Within r2SCAN ΔSCF, the boron-hydrogen pair (B(Ga)–H(i)) in ZB gallium arsenide (charge +1, atom: As with 1 H at 1.54 Å, 1 B at 2.14 Å and 2 Ga at 2.53 Å, 1.5 Å from the defect) (remark: such values missed their lab check; one k-point can split like atoms by about 0.3 eV) is found to have a ΔBE(As 3d) vs. defect-free bulk of 1.11 eV, an initial-state contribution to the As 3d core-level shift relative to the perfect crystal of 1.02 eV and a final-state term of the As 3d CLS (referenced to the defect-free bulk) of 0.09 eV.
The arsenic-selenium pair (As(Si)–Se(Si)) in diamond cubic silicon [Fd-3m] (charge +1, atom: As with 3 Si at 2.37 to 2.38 Å, part of the defect) was studied in HSE06 ΔSCF on r2SCAN geometries (remark: such values missed their lab check; one k-point can split like atoms by about 0.3 eV), where its As 3d core-level shift with respect to As_Si in the +1 charge state equals -1.16 eV.
Within r2SCAN ΔSCF on HSE06 geometries, an As atom (bonded to 4 Ga at 2.45 to 2.46 Å; 9.4 Å into the GaAs from the interface) in a stack of Al2O3/As-terminated GaAs(001) (remark: atoms' shifts narrowly missed their lab check; one small model of the interface) is found to have a ΔBE(As 3d) vs. the GaAs interior mean of 0.00 eV.
As on Si's site next to S on O's site in alpha-quartz SiO2 [P3221] (charge -1, atom: As with 3 O at 1.82 to 1.99 Å and 1 S at 2.28 Å, part of the defect) was studied in PBEsol ΔSCF on r2SCAN geometries (remark: such values missed their lab check), where its As 3d core-level shift with respect to As_Si in the +1 charge state equals -4.89 eV.